Computed values

r²SCAN with HSE06 band edges predicts that the yttrium scandium oxide Y$_{3}$ScO$_{6}$ (Cmc2$_{1}$) (remark: only lower bounds) has a p type limit above valence band of 0.95 eV and a n type limit below conduction band of -0.09 eV. r²SCAN+rVV10 with HSE06 band edges predicts that the magnesium aluminum selenide Mg$_{2}$Al$_{2}$Se$_{5}$ (P-3m1) has a p type limit above valence band of 0.55 eV and a n type limit below conduction band of 0.58 eV. r²SCAN with HSE06 band edges predicts that Ga4SnS7 (Pc) has a p type limit above valence band of 0.59 eV and a n type limit below conduction band of 0.81 eV. r²SCAN with HSE06 band edges gives CuZn2InSe4 (I-42m) a p type limit above valence band of 0.28 eV and a n type limit below conduction band of 0.17 eV. r²SCAN with HSE06 band edges gives In6MoO12 (R-3) (remark: only lower bounds) a p type limit above valence band of 2.29 eV and a n type limit below conduction band of 0.39 eV. r²SCAN+rVV10 with HSE06 band edges gives F$_{2}$O$_{3}$Te$_{2}$ (P-1) a p type limit above valence band of 1.78 eV and a n type limit below conduction band of 1.34 eV. r²SCAN with HSE06 band edges predicts that monoclinic sodium hexafluoroscandate (remark: only lower bounds) has a p type limit above valence band of 1.09 eV and a n type limit below conduction band of 0.81 eV. r²SCAN with HSE06 band edges gives the calcium hafnium zirconium oxide Ca$_{2}$HfZrO$_{6}$ (P2$_{1}$/c) a p type limit above valence band of 1.63 eV. r²SCAN with HSE06 band edges gives the magnesium mercury zinc sulfide Mg$_{2}$HgZnS$_{4}$ (I-42m) a p type limit above valence band of 0.36 eV and a n type limit below conduction band of 0.06 eV. r²SCAN with HSE06 band edges predicts that BaO$_{9}$RbScSi$_{3}$ (P2$_{1}$/c) (remark: only lower bounds) has a p type limit above valence band of 1.46 eV and a n type limit below conduction band of 1.71 eV. r²SCAN with HSE06 band edges gives the magnesium zinc sulfide Mg$_{3}$ZnS$_{4}$ (P-43m) a p type limit above valence band of 0.39 eV and a n type limit below conduction band of -0.01 eV. r²SCAN+rVV10 with HSE06 band edges predicts that the calcium telluride CaTe$_{2}$ (Pa-3) has a p type limit above valence band of 0.60 eV.